DFT results

amorphous SiO$_{2}$ with 4.1 OH/nm², reaction O-H* + MoCl5 → O-MoCl4* + HCl at a full inhibitor layer of butyltrihydroxysilane (bound by Si(nBu)(OH)3 + H* → SiC4H11O2* + H2O; 2.8 per nm²), less one molecule per cell,, 1.45 nm² cell, gas at 10 Pa by transition-state theory on HSE06-D3(BJ)//r2SCAN+rVV10 (remark: not checked against measurements; one patch of a glass that a learned potential made; the slab has a lower form; with estimated vibrations) -> log10 of the net rate per site in s⁻¹ at 250 °C, ignoring competing reactions 0.4, log10 of the net rate per site in s⁻¹ at 400 °C, ignoring competing reactions 0.0, log10 of the net rate per site in s⁻¹ at 550 °C, ignoring competing reactions -0.3
ZnGaInO$_{4}$ (P2/m), Co substitutional on Ga (Co$_\text{Ga}$), with its cations ordered, in its lowest form at each charge by HSE (remark: the spin is unsure; not checked against measurements) -> relaxation volume ΔV$_{rel}$ of the +1 charge state, Fermi energy at the valence band edge -0.6 Å3, relaxation volume (charge state +1, electron reservoir at the CBM) 3.1 Å3